crystal; symmetry; system; theory; result
tetragonal AgLi₂Mg; P4/mmm; periodic 1/1 multilayer; r2SCAN; V/N 18 Å³/atom
trigonal FePb₂Se₂Te; P3m1; -; HSE06; magnetization M 0.7 μB per atom
InSe; -; 2D slab, parallel bilayer, Se-on-In stacking; HSE06; E_vac − E_CBM 4.3 eV
orthorhombic Ag₃Al₃Li₂; Pmmm; periodic 1/1 multilayer; LDA; electronic density of states near the Fermi level (within about 0.4 eV) 0.235 states/eV per atom